Formula, Space group, Case, Theory, Result, experiment
Se₉Ta₄, "R3m, No. 160", -, r²SCAN+D4, theoretical density 6.93 g/cm³, -
Ga₂Ho, "Imma, No. 74", -, HSE06, theoretical density 8.45 g/cm³; formation energy with respect to competing phases 27 meV atom⁻¹, -
NdO₁₂Sb₅, "R3̄m, No. 166", -, r2SCAN, theoretical density 6.27 g/cm³; formation energy with respect to competing phases -8 meV atom⁻¹, -
2H-S₂Ta, -, -, r²SCAN+D4, theoretical density 6.85 g/cm³; formation energy with respect to competing phases -15 meV atom⁻¹; total density of states (TDOS) at E_F 0.55 per eV per atom, density 6.86 g/cm³ (hexagonal)
In₁₁Se₁₆, "P3m1, No. 156", spin polarization neglected, r²SCAN+rVV10, theoretical density 5.50 g/cm³; cohesion energy 3.30 eV per atom; total density of states (TDOS) at E_F 0.14 per eV per atom, -
CsHf4Si6Te2, Cmmm, -, r²SCAN+rVV10, theoretical density 7.90 g/cm³; formation energy with respect to competing phases 42 meV atom⁻¹; cohesion energy 5.47 eV per atom; total density of states (TDOS) at E_F 0.24 per eV per atom, -
rock-salt BaTe, Fm-3m, -, r²SCAN+rVV10, theoretical density 5.10 g/cm³; cohesion energy 4.48 eV per atom, "density 5.13 g/cm³ (298 K), cohesive energy 707 kJ/mol (heats of formation)"
FNdRuSi, "P4/nmm, No. 129", -, r2SCAN, theoretical density 7.10 g/cm³; formation energy with respect to competing phases 71 meV atom⁻¹; total density of states (TDOS) at E_F 0.35 per eV per atom, -
Sr2La4Al6O16(O2), Pm, -, r2SCAN, theoretical density 5.84 g/cm³; formation energy with respect to competing phases 65 meV atom⁻¹; cohesion energy 6.39 eV per atom, -
Cu₃Nb₇O₁₉, "P6₃/m, No. 176", -, r²SCAN+U, theoretical density 5.58 g/cm³; formation energy with respect to competing phases 25 meV atom⁻¹, -
Mn₄N₅Sc, "I4/m, No. 87", -, r2SCAN, theoretical density 5.75 g/cm³; formation energy with respect to competing phases 32 meV atom⁻¹; cohesion energy 4.96 eV per atom; total density of states (TDOS) at E_F 0.30 per eV per atom, -
OsSSb, "Fdd2, No. 43", spin polarization neglected, r²SCAN+rVV10, theoretical density 10.27 g/cm³; cohesion energy 5.14 eV per atom, "OsSSb (arsenopyrite type, P21/c): density 10.35 g/cm³ (298 K, X-ray density)"